{"compound": "CH4 adsorbed on bare diamond(100), with symmetric dimers (2×1)", "system": "coverage 0.99 per nm², intact", "method": "r2SCAN+rVV10", "remark": "a lower magnetic state wasn't used", "shortest adsorbate-surface C···C contact (non-bonded) [Å]": 3.36, "largest-magnitude change in C-H bond length on adsorption (signed) [Å]": 0.002}